crystal  symmetry  system  theory  remark  result
[Cu(C6H5O)(H2O)5]⁺(aq)  -  octahedral, doublet, ligand bound by 1 phenolic O; ligand, in any protonation state: phenolate  ωB97M-V/SMD//B3LYP-D4 with 12 explicit outer waters  -  net intrinsic atomic orbital charge of the outer-sphere water molecules 0.31 e
free-standing wurtzite (P6_3mc) ZnO(10-10) slab with 6 cation layers  -  2×1 cell, with 2 × (O replaced by 2 F) on each face per 34 Å² cell  r2SCAN+rVV10  not checked against measurements  avg. bond length of surface F (CN = 2) 1.94 angstrom; ⟨q_Bader⟩ of surface F_2c -0.73 e; avg. bond length of surface F (CN = 3) 2.06 angstrom; ⟨q_Bader⟩ of surface F_3c -0.78 e; avg. bond length of surface O (CN = 3) 1.87 angstrom; ⟨q_Bader⟩ of surface O_3c -1.22 e
bare Cu(111)  -  RuO4 adsorbed on a full inhibitor layer of 1,3-dimethylimidazol-2-ylidene (bound by IMe → C5H7N2* + ½ H2; 3.4 per nm²), 1.48 nm² cell, gas at 10 Pa  transition-state theory on r2SCAN+rVV10  not checked against measurements; the inhibitors move aside, over an unknown barrier; with estimated vibrations  log10(equilibrium coverage) of the molecularly adsorbed species at 250 °C, as a fraction of sites and with reactions neglected 0.0
[Ce(C2H3O2)(H2O)7]²⁺ + C2H3O2⁻ = [Ce(C2H3O2)2(H2O)6]⁺ + H2O (aqueous)  -  ligand, in any protonation state: acetate  r2SCAN-D4/SMD//B3LYP-D4 with no outer waters  the same calculation in ωB97M-V/SMD missed its lab check; the method's mean absolute error on like measurements is 8.8 log units; Ce's f orbital was held fixed, which can move it by several kJ/mol  binding constant expressed as log10 K at 25 °C 7.1
dissociative attachment of a free electron to NbF2 (gas phase, products NbF⁻ and F)  -  -  CCSD(T)//ωB97X-D3(BJ)  not checked against measurements; a ground state's spin is unsure  thermochemical threshold at 0 K 5.67 eV
amorphous InGaZnO4 (cooled at 270 K/ps)  -  O atom (neighbours Ga at 1.90 Å (which has 3 O), Zn at 1.98 Å (4 O), Zn at 2.02 Å (4 O), In at 2.15 Å (5 O); 2.28 Å from the defect) at an O vacancy (charge +1; the missing O was bonded to 1 In and 2 Ga; nearest metals Ga at 1.5 Å, Ga at 1.7 Å, In at 2.4 Å, In at 3.4 Å and In at 3.7 Å)  DFT-r2SCAN  not checked against measurements; a learned potential made the glass; this form is never the stable one in HSE06  isotropic hyperfine interaction constant of the ¹⁷O nucleus -53.0 MHz; ¹⁷O hyperfine tensor eigenvalue closest to zero -39.3 MHz; ¹⁷O hyperfine principal value (intermediate in magnitude) -39.5 MHz; ¹⁷O hyperfine coupling Azz (largest-magnitude principal value) -80.2 MHz
amorphous In-Ga oxide (In:Ga = 1:5)  -  Ga atom (neighbours O at 1.81, 1.82 and 1.84 Å; nearest metal Ga at 2.74 Å; 2.36 Å from the defect) with the most spin in its sphere at an O vacancy (charge +1; the missing O was bonded to 3 Ga; nearest metals Ga at 1.8 Å, Ga at 2.2 Å, Ga at 2.4 Å, Ga at 3.4 Å and Ga at 3.5 Å)  HSE06 on r2SCAN geometries  a learned potential made the glass; this form is never the stable one in HSE06  s-orbital spin population in the atom's PAW sphere 0.063 electrons; np↑ − np↓ within the atomic PAW sphere 0.108 electrons; spin-up minus spin-down d occupation in the atom's PAW sphere 0.014 electrons
one H2S molecule on suspended single-layer h-BN with a tetravacancy (one N plus its three neighbors) whose 6 edge atoms are substituted with O  -  -  HSE06-D3(BJ) on r2SCAN+rVV10 geometries  r2SCAN+rVV10 missed its lab check on the few such cases measured; partly strain, at r2SCAN+rVV10's lattice constant  permeation transition-state energy relative to the gas phase 2.29 eV; through-plane migration barrier (physisorbed state → TS) 2.61 eV
isolated slab with 8 metal-atom layers built from bulk P21/c Hf0.5Zr0.5O2 in the (-101) orientation  -  hafnium and zirconium occupying alternate planes, 2 H2O added to each face of the 35 Å² cell  r2SCAN+rVV10  not checked against measurements  avg. bond length of surface O (CN = 3) 2.10 angstrom; ⟨q_Bader⟩ of surface O_3c -1.31 e; ⟨M–OH⟩ bond length for surface OH on 1 metal center 2.00 angstrom; mean Bader charge of surface μ_1-OH -0.68 e; average M–OH bond length for surface OH coordinated to 2 cations 2.24 angstrom; average Bader charge per surface OH group with 2 cation neighbors -0.69 e
ion-pair dissociation of gaseous MgBr into Mg⁺ and Br⁻ by electron impact  -  -  ωB97M-V//ωB97X-D3(BJ)  not checked against measurements  thermochemical threshold at 0 K 6.85 eV
SiHCH3* fragmentation step giving CH3* + SiH* on an Mo(110) slab  -  -  r2SCAN+rVV10//rev-vdW-DF2  not checked against measurements  surface reaction energy ΔE, each adsorbate in its own cell -0.10 eV
intermediate (INT) between the reactants WOCl4 + BCl3 and the addition product W(BCl2O)Cl5 in the gas phase  -  singlet, with both the reactant and the product bonds  ωB97X-D3(BJ)  -  B-Cl bond length (bond that breaks during the reaction) 2.03 angstrom; boron-chlorine bond order from Mayer analysis for the bond that the reaction breaks 0.70; W–Cl separation for the bond created by the reaction 2.51 angstrom; Mayer bond order of the W–Cl bond formed in the reaction 0.60; B–O separation for the bond created by the reaction 1.48 angstrom; Mayer bond order of the B–O bond formed in the reaction 0.83
gaseous HfCp(OMe)2  -  name: (cyclopentadienyl)dimethoxohafnium  ωB97X-D3(BJ)  -  vibrational zero-point energy 4.558 eV
interstitial H in amorphous In-Zn-O with an In/Zn atomic ratio of 1/1  -  -  r2SCAN + transition-state theory  a learned potential made the glass; the activation energy is too high, to judge by measurements  inter-sample standard deviation of the diffusivity activation energy, charge state +1, between 100 and 400 °C 0.17 eV
amorphous gallium-zinc oxide (1:5 Ga:Zn)  -  O atom (bonded to 1 Ga and 2 Zn; 3.47 Å from the defect) at interstitial H (charge +1; as a hydroxyl; nearest metals Zn at 2.6 Å, Zn at 2.7 Å, Zn at 2.8 Å, Zn at 3.0 Å and Zn at 3.0 Å)  HSE06 on r2SCAN geometries  such values missed their lab check; a learned potential made the glass; includes a lasting rearrangement of the glass  ¹⁷O quadrupole coupling C_Q (eQV_zz/h) 4.40 MHz
VSi2  P6_222, hexagonal  Va_Si defect  r2SCAN + transition-state theory with r2SCAN vibrations  this method missed its lab check on diffusion in compounds  log10 of the defect diffusivity in the basal plane in cm²/s at 300 °C -7.9
diamond cubic Si  -  Zn_Si–Va_Si complex, charge -1, spin 1/2, about Cs symmetry, nucleus: Si with 3 Si at 2.35 to 2.39 Å and 1 Zn at 2.73 Å, 5.51 Å from the atom with the most spin  DFT-HSE06  the isotropic part lacks core polarization  smallest-magnitude principal value of the ²⁹Si hyperfine tensor -216 MHz; middle principal silicon-29 HFC value by magnitude -217 MHz; largest-magnitude principal value of the ²⁹Si hyperfine tensor -278 MHz
reaction Ru(C6H6)(chd)* → Ru(chd)* + C6H6* on Ru(0001) precovered with 7.5 O per nm²  -  1.59 nm² cell, chd: 1,3-cyclohexadiene  rev-vdW-DF2  this method missed its lab check on clean surfaces' barriers; DFT didn't follow the whole path; the saddle is mainly another motion than the bond's breaking  forward barrier Ea,fwd, referenced to the adsorbed reactant 1.20 eV
free-standing monolayer 2H-WS2  -  -  G0W0@r2SCAN  -  computed energy gap 2.70 eV
surface decomposition of CH3CH(CH3)NCH* to CH3C(CH3)NCH* + H* on the Si termination of CoSi2(111)  -  -  optB88-vdW//rev-vdW-DF2  the same calculation in rev-vdW-DF2 missed its lab check  forward barrier Ea,fwd, referenced to the adsorbed reactant 1.09 eV
In-Ga-Zn oxide (amorphous, 2:1:1 metal atomic ratio)  -  In atom (bonded to 6 O at 2.11 to 2.44 Å) (the higher in coupling of 2 such), quenched structure 4, no defects  r2SCAN with semicore states  such values missed their lab check, which had only other elements; a learned potential made the glass  ¹¹⁵In quadrupolar coupling constant C_Q 55 MHz
aqueous half-reaction [VO2(OH)2]⁻ + H2O + H⁺ + e⁻ ⇌ [VO(OH)3(H2O)]⁻  -  -  PBE0-D3(BJ)/SMD//B3LYP-D4 with no outer waters  the same calculation in ωB97M-V/SMD missed its lab check; the method's mean absolute error on like measurements is 0.38 V  standard half-cell reduction potential versus SHE 0.10 V
cubic Laves phase TiCr2  -  -  RPBE  not checked against measurements  ρ₀λ product (constant mean free path approximation) 13.3 ×10⁻¹⁶ Ω m²
amorphous gallium-zinc oxide (2:1 Ga:Zn)  -  O atom (bonded to 2 Ga and 1 Zn; 2.70 Å from the defect) at an O vacancy holding one H (charge -1; as H on metal; the missing O was bonded to 2 Ga and 1 Zn; nearest metals Ga at 1.3 Å, Ga at 2.0 Å, Zn at 2.1 Å, Ga at 3.1 Å and Ga at 3.3 Å)  HSE06 on r2SCAN geometries  such values missed their lab check; a learned potential made the glass; metals trap two of the electrons, and in HSE06 such forms are almost never as stable as charge +1  ¹⁷O quadrupole coupling C_Q (eQV_zz/h) 5.18 MHz